ωB97M-V/SMD//B3LYP-D4 gives the aqueous cleavage of the Si-N bond of Si(NH2)3-NH2 (a cluster model of silicon nitride) by OH⁻ (4 further explicit waters, etchant at 1 mol/L, associative path) (remark: this method missed its lab check; in ωB97M-V/SMD it lies below a neighboring minimum, so is no barrier from that side) a ΔG of TS2 vs. separated reactants (H transfer, 25 °C) of 38.1 kJ/mol.
DD-PBE0 predicts that a single Cl-for-O substitution in an amorphous oxide with cation composition In:Ga:Zn = 1:3:2 (at an O site originally bonded to Ga at 1.84 Å, Zn at 1.98 Å, Ga at 2.01 Å, Zn at 2.16 Å) (remark: a learned potential made the glass; not checked against measurements; one site in one model; a lower form of another sort isn't counted) has a Fermi level, counted upwards from the conduction band minimum, at which the ion takes two electrons and parts into a neutral O vacancy and a distant ion (charge +1) of -0.42 eV.
GGA-PBEsol predicts that a single Ti atom adsorbed on Rh(111) (remark: the same calculation in r2SCAN+rVV10 missed its lab check on metal adatoms) has a ΔE_ads from the free atom (negative = exothermic) of -7.087 eV.
HSE06 gives a vacancy–Sc defect pair (V_{Ga}–Sc_{Ga}) in wurtzite GaN (space group P63mc) (in its lowest form at each charge) (remark: not checked against measurements) a minimum eigenvalue of the elastic dipole tensor P(q = -2), electron chemical potential at the VBM (positive for a defect that expands the host) of 8.0 eV, an intermediate principal value of the elastic dipole tensor (positive = expansive) for charge state -2, Fermi level at the VBM of 11.5 eV and a largest eigenvalue of the defect force-dipole tensor at charge -2, with the Fermi level at the valence band edge (positive when the defect expands the lattice) of 13.4 eV.
HSE06 predicts that an interstitial P atom (P_{i}) in zinc-blende ZnS (space group F-43m) (remark: a lower state may be missing; a further charge may be stable; this method missed its lab check) has a highest stable charge q of 3 e and a minimum stable charge state of -1 e.
BEEF-vdW on rev-vdW-DF2 geometries predicts that an ordered monolayer of the carboxylic acid C7H6O2 (R-COOH → RCOO* + ½ H2, R = phenyl) on unmodified NiAl (110) surface (3.46 molecules per nm², 2 per cell) (remark: this kind of calculation missed its lab check; such changes were mostly too negative) has a ΔWF upon coating of -1.82 eV.
rev-vdW-DF2 predicts that SiH2Cl2 adsorbed on Si-terminated IrSi(011) (axes b < a < c) precovered with 4.4 PF3 per nm² (1.57 nm² cell) has a Bader net charge Q_ads of 0.03 e, a ΔΦ_ads of -0.15 eV and a highest-frequency harmonic mode of the adsorbate of 2218 cm-1.
HSE06 predicts that N replacing O, plus added H, near the interface of an amorphous HfO2 layer on amorphous InGa3Zn2O8 (0.6 Å into the amorphous InGa3Zn2O8 from interface 1) (remark: one site in one model; the glass itself may hold the carrier; the passivant doesn't stay bonded at the defect; includes a wider rearrangement of the stack; this method missed its lab check) has a thermodynamic transition level ε(+5/+4) relative to the valence band maximum of amorphous InGa3Zn2O8 of 2.32 eV, a thermodynamic transition level ε(+5/0) relative to the valence band maximum of amorphous InGa3Zn2O8 of 2.40 eV and a thermodynamic transition level ε(+4/0) relative to the valence band maximum of amorphous InGa3Zn2O8 of 2.41 eV.
CCSD(T)//ωB97X-D3(BJ) gives gaseous Mo(NCMe)2 (name: bis(acetonitrile)molybdenum) (remark: not checked against measurements; the ion may have a lower form) an adiabatic electron affinity E_ea of 1.25 eV.
binary-encounter-Bethe (BEB) theory on G0W0 levels//ωB97X-D3(BJ) predicts that gaseous SiCpCl (name: chloro(cyclopentadienyl)silicon) (remark: not checked against measurements) has a total electron-impact ionization cross section Q_ion(10 eV) of 0.332 Å², a total electron-impact ionization cross section Q_ion(12 eV) of 1.48 Å², a total electron-impact ionization cross section Q_ion(15 eV) of 3.90 Å², a total electron-impact ionization cross section Q_ion(20 eV) of 8.20 Å², a total electron-impact ionization cross section Q_ion(30 eV) of 14.1 Å² and a total electron-impact ionization cross section Q_ion(50 eV) of 18.4 Å².
r²SCAN predicts that a Si–Hf defect pair (Si_{Ge}–Hf_{Ge}) in α-quartz GeO2 (charge 0) has a q_Bader(O) for one atom 4.6 Å from the defect center of -1.26 e.
ωB97X-V predicts that the product-side complex on the gas-phase ligand-exchange pathway from WH2Cl4 + SiH4 to WH3Cl3 + SiH3Cl (singlet) has a Hirshfeld group charge Q of the atoms originating from the first reactant of -0.09 e.
optB88-vdW//rev-vdW-DF2 gives the formation of surface-bound ethylcyclopentadienyl and SiCl from adsorbed cyclo[C(CH2CH3)(SiCl)CHCHCHCH] on the mixed Co–Si termination of CoSi2(110) (remark: the same calculation in rev-vdW-DF2 missed its lab check) an activation energy (E_a) relative to the adsorbed reactant state of 0.86 eV.
rev-vdW-DF2 gives the band of the antisymmetric Mo-O stretch of O bonded to Cu and Mo (one mode per cell) at the reacting site after the step MoO2Cl2 → MoO2Cl* + Cl* on bare Cu(111) (0.9 nm² cell) (remark: such values missed their lab check in r2SCAN+rVV10; the product may have lower forms) a harmonic frequency ω of 830 cm-1.
rev-vdW-DF2 predicts that a single Ni adatom on β-Si3N4(10-10) with 4.5 NH2 and 4.5 NH per nm² (unreacted with the surface) (remark: the same calculation in r2SCAN+rVV10 missed its lab check; may include a change of the surface itself; an atom lies within the surface; the program warned about an electronic state) has a −E_ads, relative to the free atom (positive for stable adsorption) of 1.99 eV.
rev-vdW-DF2//r2SCAN+rVV10 gives the ligand transfer Cl* + Al(CH3)3 → CH3* + AlCl(CH3)2, which hands CH3 to a top Cu atom (originally bonded to 3 Cl) on CuCl(110) (1.60 nm² cell) (remark: r2SCAN+rVV10 missed its lab check on barriers; a more strongly bound state lies off this path; no saddle was found; the product has a lower form; the whole slab distorted, so it may not be the real surface) an overall activation energy with desorption included, taken as the largest climb from any state to a later one of 1.06 eV.